First-principles data

compound & symmetry & theory & WGP ER (λ = 365 nm) [dB] & pass-axis transmittance of the wire grid at 365 nm [%] \\
\hline
NiSb2Sm & P4/nmm & Meep, on r²SCAN & 23.5 & 65 \\